{"formula": "CH₃N(CH₂)CHCHN(CH₃)CH₃* dissociation to CH₃N(CH₂)CHCHN(CH₂)CH₃* + H* on Ni-terminated δ-Ni₂Si(100) (cell axes ordered b < a < c)", "xc": "RPBE//rev-vdW-DF2", "remark": "not checked against measurements", "reaction energy with each species adsorbed separately [eV]": 0.22}
{"formula": "HfO₂-on-GaN heterostructure with (0001) substrate orientation", "case": "mean line of the regular Ga atoms inside the GaN in a stack", "xc": "r2SCAN ΔSCF on HSE06 geometries", "remark": "one small model of the interface", "offset of the GaN-VBM-referenced Ga 2p binding energy from the vacuum-referenced value for GaCl₃ vapor [eV]": -10.54}
{"formula": "amorphous In-Ga-Zn oxide (In:Ga:Zn = 5:1:6)", "case": "O atom (bonded to 1 In, 1 Ga and 1 Zn; to 2 In, 1 Ga and 1 Zn without the defect; 2.68 Å from the defect) at an O vacancy (charge +2; the missing O was bonded to 2 In and 1 Ga; nearest metals In at 2.2 Å, Ga at 2.5 Å, Zn at 3.2 Å, Zn at 3.3 Å and In at 3.3 Å)", "xc": "r²SCAN", "remark": "not checked against measurements; a learned potential made the glass; includes a lasting rearrangement of the glass; without the cell's charged background, about 0.2 eV higher per unit of positive charge; with the core hole its sign may differ", "O 1s BE shift (initial state only) vs. mean O BE of the defect-free film [eV]": 0.59, "ΔE_B(O 1s, initial state) with respect to the same site in the defect-free cell [eV]": -0.42}
{"formula": "[MoO₂Cl₂(H₂O)₂] in aqueous solution", "case": "oct., spin mult. 1", "xc": "B3LYP-D4/C-PCM with 12 explicit outer waters", "d_avg(Mo–Cl) [angstrom]": 2.390, "mean distance from molybdenum to its oxo oxygen atoms [angstrom]": 1.694, "mean Mo–O(H2O) bond length [angstrom]": 2.271, "number of solute–outer water hydrogen bonds with the solute as donor": 4, "number of solute–outer water hydrogen bonds with the solute as acceptor": 3}
{"formula": "monoclinic (P21/c) Hf₀.₅Zr₀.₅O₂ where La and Ga occupy 6.25% and 6.25% of the cation sites and compensating vacancies occupy 3.12% of the O sites", "case": "zero external stress, random alloy modelled by one Hf₁₄Zr₁₄La₂Ga₂O₆₂ SQS", "xc": "r2SCAN+rVV10", "remark": "not checked against measurements", "ε_∞ (mean)": 4.66}
{"formula": "Al₇BN₈", "sg": "Cm, #8", "case": "Mo substituting for Al, atomically ordered alloy, substitution at the 4b Wyckoff site, 4 neighbouring N atoms, average site–N distance 1.90 Å", "xc": "G0W0 from r2SCAN + r2SCAN relaxation energies", "remark": "less sure for a partly filled d or f shell; an unsure finite-size correction; the host's gap may be too narrow; not converged with the cell's size; not checked against measurements", "E(+3/+2) - E_VBM [eV]": 1.91}
{"formula": "bimolecular gas-phase exchange HfI₄ + Al(CH₃)₂Cl → HfClI₃ + Al(CH₃)₂I", "xc": "CCSD(T)//ωB97X-D3(BJ)", "remark": "not checked against measurements", "ΔH of reaction at 298 K [kJ/mol]": 0.9}
{"formula": "isolated neutral S–Pt atom pair", "case": "putative electronic ground state", "xc": "scalar-relativistic r2SCAN", "energy of the highest occupied orbital at an internuclear distance of 0.3 Å [eV]": -4.90, "energy of the highest occupied orbital at an internuclear distance of 0.35 Å [eV]": -6.66, "energy of the highest occupied orbital at an internuclear distance of 0.4 Å [eV]": -6.63, "energy of the highest occupied orbital at an internuclear distance of 0.45 Å [eV]": -6.82, "energy of the highest occupied orbital at an internuclear distance of 0.5 Å [eV]": -7.21, "energy of the highest occupied orbital at an internuclear distance of 0.6 Å [eV]": -7.33}
{"formula": "reaction TaH2(Cp)* → TaH2* + (Cp)* on Si-terminated TaSi2(10-12)", "xc": "RPBE//rev-vdW-DF2", "remark": "the surface itself rearranges; the path may rise further; the barrier may be far too high, as the path may not begin at the reactant's lowest pose; only an estimate, as no saddle converged", "E_TS − E_IS, with the adsorbed reactant as initial state [eV]": 2.66}
{"formula": "Al(CH₃)F adsorbed on the Ru (0001) facet", "xc": "rev-vdW-DF2", "remark": "some starts fell apart, so it may be short-lived", "q_ads (Bader) [e]": 0.72, "ΔΦ upon adsorption (1 adsorbate per 1.02 nm²) [eV]": 0.19, "highest harmonic wavenumber of the adsorbate [1/cm]": 2968}
{"formula": "H₂O(a) → OH(a) + H(a) on TiN(100)-N/Ti", "xc": "harmonic transition-state theory on rev-vdW-DF2", "remark": "this method missed its lab check on barriers", "log10 k_fwd (s⁻¹) at 200 °C": 8.9, "log10 k_fwd (s⁻¹) at 300 °C": 9.4, "log10 k_fwd (s⁻¹) at 400 °C": 9.8, "base-10 logarithm of the per-site reverse rate constant in s⁻¹ at 300 °C and unit coverages": 7.6, "base-10 logarithm of the reactive sticking coefficient at 300 °C": -1.1}
{"formula": "Mo(CH3C(CH2)(CH3)N)((CH3)3CN) adsorbed on Mo(110)", "xc": "optB88-vdW//rev-vdW-DF2", "remark": "the same calculation in rev-vdW-DF2 missed its lab check; a ligand is bound by another atom than usual", "energy of formation from Mo(s), CH₄(g), NH₃(g) and H₂(g) [eV]": 2.78}